With r2SCAN+U, we obtain for MgNi2AsO6 [P1, #1] a Bader volume averaged over Mg sites of 4.6 Å³, a Bader volume averaged over Ni sites of 8.2 Å³, a Bader volume averaged over As sites of 6.0 Å³ and a Bader volume averaged over O sites of 11.5 Å³.

With r2SCAN+rVV10, we obtain for C13H16FN5O2S2 [P-1, #2] an electron effective mass along a direction 13° from [01−1] of 11 m_0, an electron effective mass along a direction 10° from [111] of 22 m_0 and an electron m* at 7° relative to the a axis of 27 m_0.